{"formula": "Si2GeC", "sg": "P-4m2, no. 115", "xc": "PET-OMat-S (machine-learned potential)", "remark": "doubtful: the cell and its end members may not have kept one structure", "enthalpy of mixing ΔH_mix from the F-43m end members SiC and SiGe [meV per atom]": 407.2}